We ran r2SCAN on Nb substituting for Mo (site 3 of 3) in WMo6 (I4/mmm) (8.33% Nb) and found that its density of states within about 0.4 eV of the Fermi level is 0.543 states/eV per atom.

We ran PBEsol on a Cd_Al center in intermetallic YGa₄Al (Pmma) (1 of 4 replaced) and found that its density of states within about 0.4 eV of the Fermi level is 0.365 states/eV per atom.

When a Cu_Co center in manganese cobalt germanide MnCo₂Ge (Fm3̄m) (1 of 16 replaced) is calculated with WC, the density of states within about 0.4 eV of the Fermi level is 0.487 states/eV per atom, the spin polarisation near the Fermi level is 40.47 %, the net spin moment of the cell is 38.91 μB and the largest spin moment on one atom is 2.975 μB.

When LaSn2O6 (I-42m) is calculated with r2SCAN, the density of states within about 0.4 eV of the Fermi level is 0.724 states/eV per atom.

We ran HSE06 on Au substituting for Pt in Mg2PtPd (Cmmm) (12.5% Au) and found that its density of states within about 0.4 eV of the Fermi level is 0.214 states/eV per atom.

We ran HSE06 on a Ga_Si center in Hf₂CSi (P6₃/mmc) (1 of 8 replaced) and found that its density of states within about 0.4 eV of the Fermi level is 0.287 states/eV per atom.

When a Hf_Ti center (4-fold site) in barium titanium oxide BaTi₄O₆ (P4/mmm) (1 of 12 replaced) is calculated with PBEsol, the density of states within about 0.4 eV of the Fermi level is 0.420 states/eV per atom.

We ran r2SCAN on a Ga_Fe center (next to 8 Fe) in iron germanide Fe₃Ge (Fm3̄m) (1 of 24 replaced) and found that its density of states within about 0.4 eV of the Fermi level is 0.734 states/eV per atom, its spin polarisation near the Fermi level is -50.22 %, its net spin moment of the cell is 54.97 μB and its largest spin moment on one atom is 2.778 μB.

When intermetallic Zr₈CuNiGa₂ (P422) is calculated with r2SCAN, the density of states within about 0.4 eV of the Fermi level is 1.160 states/eV per atom and the energy of mixing from Zr4NiGa and Zr4CuGa in the P4/mcc structure is 3.981 meV/atom.

We ran r2SCAN on the yttrium hafnium nitride YHf₅N₆ (C2/m) and found that its density of states within about 0.4 eV of the Fermi level is 0.266 states/eV per atom.

When a neutral Co-on-Fe antisite (site 4 of 5) in Fe5Co3Pt8 (Pm) (32-atom cell) is calculated with LDA, the density of states within about 0.4 eV of the Fermi level is 0.999 states/eV per atom, the spin polarisation near the Fermi level is -43.42 %, the net spin moment of the cell is 44.12 μB and the largest spin moment on one atom is 2.971 μB.

We ran rMS-RPBEl on the barium gold indium antimonide Ba₂Au₄In₃Sb (P4̄m2) and found that its density of states within about 0.4 eV of the Fermi level is 0.507 states/eV per atom.

We ran PBEsol on the lanthanum manganese gold nitride La₂MnAuN (P4/mmm) and found that its density of states within about 0.4 eV of the Fermi level is 0.763 states/eV per atom, its spin polarisation near the Fermi level is -21.85 %, its shear modulus (Hill average) is 41.96 GPa, its Young's modulus (Hill average) is 111.2 GPa, its elastic constant C11 is 177.7 GPa and its elastic constant C12 is 55.76 GPa.

When the hafnium zirconium titanium nitride HfZr₂Ti₅N₄ (Pmm2) is calculated with r2SCAN, the density of states within about 0.4 eV of the Fermi level is 0.484 states/eV per atom.

We ran optB88-vdW on an Al_Si center (next to 1 Mo, 5 Si and 4 W) in tungsten molybdenum silicide W₃MoSi₈ (Cmmm) (1 of 16 replaced) and found that its density of states within about 0.4 eV of the Fermi level is 0.195 states/eV per atom.

When a neutral Va_Ir center in iridium monoboride (P6₃/mmc) (32-atom host supercell) is calculated with PBEsol, the density of states within about 0.4 eV of the Fermi level is 0.204 states/eV per atom.

We ran LDA on a neutral Ge interstitial in CaRh2Ge2 (I4/mmm) (25-atom cell) and found that its density of states within about 0.4 eV of the Fermi level is 0.429 states/eV per atom.

When a Cu_Au center (12-fold site) in intermetallic MgAu₅Al (P4/mmm) (1 of 20 replaced) is calculated with r²SCAN+SOC, the density of states within about 0.4 eV of the Fermi level is 0.281 states/eV per atom.

We ran HSEsol on intermetallic Ti₂RuPt₅ (Pbam) and found that its density of states within about 0.4 eV of the Fermi level is 0.407 states/eV per atom.

When a neutral Ga_Rh center in intermetallic CaRhGa₃ (I4mm) (25-atom host supercell) is calculated with PBEsol, the density of states within about 0.4 eV of the Fermi level is 0.436 states/eV per atom.

We ran HSEsol+SOC on TaWGeSi₃ (P4mm) and found that its density of states within about 0.4 eV of the Fermi level is 0.190 states/eV per atom.

We ran MVS on a Bi_Ge center (site 1 of 2) in hexagonal Pd₂Ge (P6̄2m) (doped with 11.1% bismuth) and found that its density of states within about 0.4 eV of the Fermi level is 0.212 states/eV per atom.

We ran vdW-DF2 on the vanadium tungsten silicide V₂WSi₆ (C222) and found that its density of states within about 0.4 eV of the Fermi level is 0.411 states/eV per atom.

When Sc substituting for Nb in Nb3In (Pm-3n) (1 in 24) is calculated with r²SCAN+rVV10, the density of states within about 0.4 eV of the Fermi level is 1.097 states/eV per atom.